Formula	Symmetry	Case	Functional	Remark	Result
IrMnTi4	P4/mmm, no. 123	silver at the iridium position (Ag_Ir), 1/4 substitution	DFT (r2SCAN)	doubtful	cell spin magnetic moment 4.982 μ_B
ordered ZnGe0.5Si0.5N2	Pm, no. 6	neutral antisite nitrogen on the zinc sublattice (N_Zn) (4-fold site), 32-atom simulation cell	DFT (PBEsol)	-	cell spin magnetic moment 1 μ_B; largest local spin magnetic moment μ_spin 0.344 μ_B
L12 FePd3	Pm-3m, no. 221	calcium at the palladium position (Ca_Pd), 1/24 substitution	r2SCAN+rVV10	doubtful	cell spin magnetic moment 34.55 μ_B
As2Cl9Cs3	P-3m1, no. 164	barium at the cesium position (Ba_Cs) (site 2 of 2), 1/6 substitution	r2SCAN+D3(BJ)-ATM	-	cell spin magnetic moment 1 μ_B; largest local spin magnetic moment μ_spin 0.399 μ_B
O9S2U	P-1, no. 2	nitrogen at the oxygen position (N_O) (site 2 of 9), doped with 2.78% nitrogen	DFT (r2SCAN)	-	cell spin magnetic moment 1.001 μ_B; largest local spin magnetic moment μ_spin 0.495 μ_B
MgCdZn2O4	I-42m	neutral Cd vacancy, 32-atom cell	TASK	-	cell spin magnetic moment 2 μ_B; largest local spin magnetic moment μ_spin 0.435 μ_B
epsilon-indium monoselenide	P-6m2, no. 187	rhenium at the indium position (Re_In) (site 1 of 2), doped with 25% rhenium	vdW-DF-cx	doubtful	cell spin magnetic moment 0.246 μ_B; largest local spin magnetic moment μ_spin 0.218 μ_B
CrMo2W	F-43m, no. 216	copper at the chromium position (Cu_Cr), 1/8 substitution	SCAN+rVV10	doubtful: the moment doesn't fit the electron count, so bands are partly filled on this k-mesh	cell spin magnetic moment 1.104 μ_B; largest local spin magnetic moment μ_spin 0.555 μ_B
CsCl-type InPd	-	manganese at the palladium position (Mn_Pd), 1/16 substitution	DFT (PBEsol)	doubtful	cell spin magnetic moment 2.368 μ_B
Cr5Al	Cmmm	Ge substituting for Al, 1 in 4	r2SCAN+rVV10	doubtful	cell spin magnetic moment 11 μ_B; largest local spin magnetic moment μ_spin 2.628 μ_B
Mo4S8Se2Ti	-	rhenium at the molybdenum position (Re_Mo) (site 2 of 4) in a sheet, 1/8 substitution	DFT (r2SCAN)	doubtful	cell spin magnetic moment 0.333 μ_B; largest local spin magnetic moment μ_spin 0.095 μ_B
Mg2Cd2Se3Te	C2	Sb substituting for Se (site 2 of 2), 1 in 12	DFT (r2SCAN)	doubtful	cell spin magnetic moment 0.333 μ_B; largest local spin magnetic moment μ_spin 0.110 μ_B